Computed values

1. SrBa₃ [Cmcm, No. 63], (001) face, 6.8 Å slab: DFT (PBEsol) density of states within about 0.2 eV of the Fermi level 1.348 states/eV per atom
2. GaGeSe [R3̄m, No. 166], nanosheet, 1 monolayer: r2SCAN+D3(BJ) calculated smallest direct gap 1.049 eV